Simulation summary

crystal; space group; system; method; remark; electron effective mass [m_e]
InGaAl2AsP2Sb; Pm; +1.5% shear strain between [001] and [010]; PBEsol; doubtful: the gap is so narrow that the bands may be inverted; 0.13
ordered Hf0.25Ti0.75O2; Pm; -1% biaxial strain in the (001) plane; PBEsol; -; 1.87
ZrTiSe4; Pmmn; -; r2SCAN; -; 1.26
Cs4SnTeS3; Imm2; Cm order with 33% unlike pairs; PBEsol; -; 0.64